With r2SCAN+rVV10, we obtain for Na3AmBr6 (#146) a mean Bader basin volume (Na) of 9.6 Å³, a mean Bader basin volume (Am) of 20.9 Å³ and a mean Bader basin volume (Br) of 42.2 Å³.
Calculations on Ti4VPd (C2/m) with r2SCAN yield a mean Bader basin volume (Ti) of 14.0 Å³, a mean Bader basin volume (V) of 17.8 Å³ and a mean Bader basin volume (Pd) of 23.1 Å³.
With r2SCAN+rVV10, we obtain for Ag6PaCl12 (#148) a mean Bader basin volume (Ag) of 19.6 Å³, a mean Bader basin volume (Pa) of 17.7 Å³ and a mean Bader basin volume (Cl) of 27.3 Å³.
Calculations on Mg5Pt3 (C2/m) with r2SCAN yield a mean Bader basin volume (Mg) of 6.1 Å³ and a mean Bader basin volume (Pt) of 36.6 Å³.
Calculations on Fr3PuF7 (#8) with r2SCAN+U yield a mean Bader basin volume (Fr) of 41.4 Å³, a mean Bader basin volume (Pu) of 15.8 Å³ and a mean Bader basin volume (F) of 17.3 Å³.
Calculations on CoNiPd2 (#123) with r2SCAN yield a mean Bader basin volume (Co) of 10.6 Å³, a mean Bader basin volume (Ni) of 11.1 Å³ and a mean Bader basin volume (Pd) of 15.4 Å³.
With r2SCAN, we obtain for Y2Zn3 (#71) a mean Bader basin volume (Y) of 18.1 Å³ and a mean Bader basin volume (Zn) of 23.0 Å³.
Calculations on C5H6N2O2S (P-1) with r2SCAN+rVV10 yield a mean Bader basin volume (C) of 10.3 Å³, a mean Bader basin volume (H) of 5.0 Å³, a mean Bader basin volume (O) of 17.7 Å³, a mean Bader basin volume (N) of 15.9 Å³ and a mean Bader basin volume (S) of 5.5 Å³.
With r2SCAN, we obtain for ScZr2Zn9 (R-3m) a mean Bader basin volume (Sc) of 13.1 Å³, a mean Bader basin volume (Zr) of 16.6 Å³ and a mean Bader basin volume (Zn) of 16.3 Å³.
With r2SCAN+U, we obtain for CoMnSeO6 (#15) a mean Bader basin volume (Co) of 6.9 Å³, a mean Bader basin volume (Mn) of 8.3 Å³, a mean Bader basin volume (Se) of 6.2 Å³ and a mean Bader basin volume (O) of 10.7 Å³.
With r2SCAN+rVV10, we obtain for K3NpPu3S8 (#166) a mean Bader basin volume (K) of 21.6 Å³, a mean Bader basin volume (Np) of 19.2 Å³, a mean Bader basin volume (Pu) of 20.8 Å³ and a mean Bader basin volume (S) of 33.5 Å³.
With r2SCAN, we obtain for Sc2MnSi2 (#127) a mean Bader basin volume (Sc) of 11.4 Å³, a mean Bader basin volume (Mn) of 17.9 Å³ and a mean Bader basin volume (Si) of 22.6 Å³.
With r2SCAN+rVV10, we obtain for Cs2HgGeCl6 (#225) a mean Bader basin volume (Cs) of 37.4 Å³, a mean Bader basin volume (Hg) of 19.4 Å³, a mean Bader basin volume (Ge) of 15.0 Å³ and a mean Bader basin volume (Cl) of 30.2 Å³.
With r2SCAN+rVV10, we obtain for ScI2Cl (#12) a mean Bader basin volume (Sc) of 10.7 Å³, a mean Bader basin volume (I) of 47.4 Å³ and a mean Bader basin volume (Cl) of 32.6 Å³.
With r2SCAN+rVV10, we obtain for SrLaPd2Sb2 (#194) a mean Bader basin volume (Sr) of 19.8 Å³, a mean Bader basin volume (La) of 22.6 Å³, a mean Bader basin volume (Pd) of 25.5 Å³ and a mean Bader basin volume (Sb) of 31.6 Å³.
Calculations on ordered Mg1.5Zn1.5Ag (#47) with r2SCAN yield a mean Bader basin volume (Mg) of 6.1 Å³, a mean Bader basin volume (Ag) of 26.8 Å³ and a mean Bader basin volume (Zn) of 20.9 Å³.
With r2SCAN, we obtain for Ag2Au3In2 (#12) a mean Bader basin volume (Ag) of 18.5 Å³, a mean Bader basin volume (Au) of 20.9 Å³ and a mean Bader basin volume (In) of 18.5 Å³.
Calculations on Co4PdSe8 (#216) with r2SCAN yield a mean Bader basin volume (Co) of 10.3 Å³, a mean Bader basin volume (Pd) of 20.9 Å³ and a mean Bader basin volume (Se) of 23.2 Å³.
With r2SCAN, we obtain for Cu2SiO3 (#44) a mean Bader basin volume (Cu) of 12.2 Å³, a mean Bader basin volume (Si) of 2.9 Å³ and a mean Bader basin volume (O) of 13.1 Å³.
Calculations on Ba6Pd2AgAu (#146) with r2SCAN yield a mean Bader basin volume (Ba) of 39.2 Å³, a mean Bader basin volume (Pd) of 46.1 Å³, a mean Bader basin volume (Ag) of 50.8 Å³ and a mean Bader basin volume (Au) of 49.7 Å³.
With r2SCAN+rVV10, we obtain for TcHICl6 (P1) a mean Bader basin volume (Tc) of 12.5 Å³, a mean Bader basin volume (H) of 2.6 Å³, a mean Bader basin volume (I) of 44.6 Å³ and a mean Bader basin volume (Cl) of 28.3 Å³.
Calculations on LaNiPt2Al4 (#166) with r2SCAN yield a mean Bader basin volume (La) of 24.6 Å³, a mean Bader basin volume (Ni) of 15.5 Å³, a mean Bader basin volume (Pt) of 31.9 Å³ and a mean Bader basin volume (Al) of 9.0 Å³.
With r2SCAN, we obtain for YMgAu4 (#12) a mean Bader basin volume (Y) of 14.0 Å³, a mean Bader basin volume (Mg) of 5.8 Å³ and a mean Bader basin volume (Au) of 24.1 Å³.
Calculations on K3ZnNi2F9 (#123) with r2SCAN+U yield a mean Bader basin volume (K) of 17.3 Å³, a mean Bader basin volume (Zn) of 8.2 Å³, a mean Bader basin volume (Ni) of 8.6 Å³ and a mean Bader basin volume (F) of 13.1 Å³.
Calculations on Cs3BaCa2H9 (#164) with r2SCAN yield a mean Bader basin volume (Cs) of 39.1 Å³, a mean Bader basin volume (Ba) of 28.4 Å³, a mean Bader basin volume (Ca) of 14.7 Å³ and a mean Bader basin volume (H) of 16.8 Å³.
With r2SCAN, we obtain for GdNi5Si3 (#62) a mean Bader basin volume (Gd) of 15.5 Å³, a mean Bader basin volume (Ni) of 12.4 Å³ and a mean Bader basin volume (Si) of 12.8 Å³.
Calculations on ScZr2Mn (#139) with r2SCAN yield a mean Bader basin volume (Sc) of 13.9 Å³, a mean Bader basin volume (Zr) of 23.3 Å³ and a mean Bader basin volume (Mn) of 24.9 Å³.
Calculations on TiNi15Si4 (P4/mmm) with r2SCAN yield a mean Bader basin volume (Ti) of 8.6 Å³, a mean Bader basin volume (Ni) of 10.7 Å³ and a mean Bader basin volume (Si) of 10.8 Å³.
Calculations on TiTaW14 (Cmmm) with r2SCAN yield a mean Bader basin volume (Ti) of 9.4 Å³, a mean Bader basin volume (Ta) of 14.2 Å³ and a mean Bader basin volume (W) of 16.6 Å³.
With r2SCAN, we obtain for AgTi3S6 (#163) a mean Bader basin volume (Ag) of 18.1 Å³, a mean Bader basin volume (Ti) of 8.9 Å³ and a mean Bader basin volume (S) of 25.2 Å³.
Calculations on CsHg2UI6 (#148) with r2SCAN+U yield a mean Bader basin volume (Cs) of 41.3 Å³, a mean Bader basin volume (Hg) of 48.2 Å³, a mean Bader basin volume (U) of 20.7 Å³ and a mean Bader basin volume (I) of 52.0 Å³.
With r2SCAN, we obtain for La2Pd3PtSi4 (#115) a mean Bader basin volume (La) of 20.5 Å³, a mean Bader basin volume (Pd) of 20.0 Å³, a mean Bader basin volume (Pt) of 22.8 Å³ and a mean Bader basin volume (Si) of 14.9 Å³.